Calculated properties

| Crystal | Space group | System | Theory | Remark | Result |
|---|---|---|---|---|---|
| CaY2Ru | - | (110)-oriented film, about 10 Å thick (on the ordered crystal's own axes), with Ba for the outermost Ca | HSE06 | - | work function 2.59 eV |
| AuSnSb2 | I-42d | silicon substituting for tin, 1 in 8 | r²SCAN+SOC | - | density of states within about 0.4 eV of the Fermi level 0.426 states/eV per atom |
| FeIrMnAl | F-43m | - | HSE06 | - | computed band gap 0.00 eV |
| Hf3Ta2Ga3 | P-31m | - | r2SCAN | - | density of states within about 0.4 eV of the Fermi level 0.482 states/eV per atom |
| Ti4Ni7AgAl4 | P-43m | - | SevenNet-0 (machine-learned potential) | - | volume 13.2 Å³ per atom |
| InGa3Al2P6 | Pmm2 | neutral vacancy on the phosphorus sublattice (site 6 of 6), 24-atom cell, from the pure elements | WC | doubtful: it includes the strain energy of another functional's geometry | defect formation energy 3.30 eV |
| TaWMo2 | Immm | (010) face, 4.5 Å film | rMS-RPBEl | doubtful: it includes the strain energy of another functional's geometry | surface energy 3.00 J/m² |
| Mg2ScPd | F-43m | (110) surface, 9.4 Å film | r2SCAN | - | surface energy 0.97 J/m² |
| CdZn7O8 | P3m1 | neutral vacancy on the oxygen sublattice (site 1 of 8), 48-atom cell, from the pure elements | LDA | doubtful: it includes the strain energy of another functional's geometry | defect formation energy 4.98 eV |
| Hf2Zr2NbS10 | P-3m1 | neutral S vacancy (site 3 of 5), 45-atom cell | LDA | - | density of states within about 0.4 eV of the Fermi level 0.355 states/eV per atom |
| Sc3Ir2Cu | P4/mmm | - | r2SCAN | - | lattice constant a 3.162 Å; lattice constant c 10.04 Å; density 9.640 g/cm³; mean distance to the nearest neighbour 2.780 Å; shortest distance between two atoms 2.767 Å |
| YZr11 | P6/mmm | neutral vacancy on the zirconium sublattice (next to 11 Zr), 36-atom cell, Zr-rich | LDA | doubtful: it includes the strain energy of another functional's geometry | defect formation energy 1.69 eV |
| CdCN2 (cadmium carbodiimide) | R-3m | manganese substituting for cadmium, 25% Mn | LDA | - | net spin moment of the cell 5 μB; largest spin moment on one atom 4.204 μB |
| Cs2NiBrCl5 | I4mm | selenium substituting for bromine, 1 in 4 | PBEsol | - | net spin moment of the cell 1.003 μB; largest spin moment on one atom 0.658 μB |
| Y2SSeH2 | P-3m1 | - | r2SCAN | - | hole mass (harmonic mean over directions) 0.261 m_e |
| Sc2CoSiGe | C2/m | (010) surface, 7.9 Å film | GAM | - | work function 3.81 eV |
| Co5Ge3 | Cmmm | neutral germanium-on-cobalt antisite (next to 7 Co and 6 Ge), 32-atom cell | PBEsol | - | mean outward shift of the defect site's first shell of neighbours 0.029 Å; largest shift of a host atom 0.252 Å |
| Cd3Zn5S5Se3 | Cm | bromine substituting for selenium (next to 2 Cd and 2 Zn), 1 in 6 | r2SCAN | - | lattice constant a 27.58 Å; lattice constant b 3.980 Å; lattice constant c 7.010 Å; mean distance from the doped site to its 4 nearest neighbours 2.773 Å; change in volume per atom 2.174 % |
| Sc2AuGa3 | P3m1 | (11-20) face, 10.8 Å film | r²SCAN-L | - | density of states within about 0.2 eV of the Fermi level 0.555 states/eV per atom |
| Co2In3 | P-3m1 | iron substituting for cobalt, 1 in 12 | MACE-MPA-0 (machine-learned potential) | - | substitution energy 0.34 eV |
| V2Ru3 | I4/mmm | zirconium substituting for vanadium, 1 in 10 | HISS | - | density of states within about 0.4 eV of the Fermi level 0.387 states/eV per atom |
| Ta2GaC MAX phase | P63/mmc | Cl substituting for C, 1 in 8 | HSE06 | - | density of states within about 0.4 eV of the Fermi level 0.279 states/eV per atom |
| W3MoCr2 | P4/mmm | (101) face, 5.8 Å film | r²SCAN+rVV10 | - | surface energy 3.81 J/m² |
| NbRhNi | Amm2 | (010) face, 3.6 Å film | HSEsol | - | work function 4.17 eV |